Computed values

Task: estimate the DFT-LDA result for orthorhombic PTO (Amm2) (+1.5% biaxial strain in the (001) plane, other dimensions held).
Answer: calculated minimum direct band gap 2.539 eV

Q: What does HSE give for monoclinic Cu1 In1 O8 W2 (P2)?
A: The calculated minimum direct band gap is 1.518 eV.